DFT results

Compound & Space group & System & Functional & Remark & Result \\
\hline
4H-SiC (P63mc) with a substitutional Tl concentration of 3.0×10²¹/cm³ (6.25% of C lattice sites) & - & neutral impurity under periodic boundary conditions, hexagonal-layer site surrounded by 4 Si, site-symmetry group 3m, cell held at the undoped r2SCAN lattice, without spin-orbit coupling & LAK on r2SCAN geometries & not checked against measurements; the structure may be peculiar to so small a cell; another form is close in energy, and other methods may prefer it & theoretical band center of the Tl p-derived in-gap state above the valence band edge 2.17 eV; theoretical low-energy edge of the Tl p gap level, E − EV 1.52 eV; theoretical E_top − E_VBM of the Tl p level in the gap 2.85 eV; electron occupancy of the Tl p-derived defect level in the gap 84 %; Tl share of the in-gap Tl p level 32 % \\
reaction Pt(CH3)2(CO)2* → Pt(CH3)2(CO)* + CO* on Si-terminated PtSi(011) (axes b < a < c) precovered with 5.7 I per nm² & - & lateral cell area: 1.58 nm² & harmonic transition-state theory on rev-vdW-DF2 & this method missed its lab check on clean surfaces' barriers; the surface itself rearranges; the barrier may be too high, as the path starts above the reactants' lowest state; no saddle was found on the path; may be too fast, as any rise to the separated fragments isn't counted & log10 of the rate constant of the forward reaction in s⁻¹ at 200 °C 4.9; log10 of the rate constant of the forward reaction in s⁻¹ at 300 °C 6.7; log10 of the rate constant of the forward reaction in s⁻¹ at 400 °C 8.0 \\
alpha-quartz GeO2 & P3121 & Y on Ge's site next to interstitial H, charge 0, C1 symmetry, local vibrational mode: the highest of 4, mainly a stretch of O-H & r2SCAN meta-GGA & - & harmonic wavenumber 3439 cm^-1; ω_harm (72-site cell, 1 k-point) 3357 cm^-1; harmonic vibrational frequency of the deuterated defect (H → D) 2505 cm^-1; harmonic vibrational frequency with ¹⁸O substituted for ¹⁶O at an O site 0.98 Å from the defect H atom 3427 cm^-1 \\
the reaction MoH2Cp2* → MoH2(Cp)* + (Cp)* on Si-terminated Mo5Si3(110) & - & - & RPBE//rev-vdW-DF2 & this method puts whole depositions too far uphill & energy of reaction with all species adsorbed separately -1.46 eV \\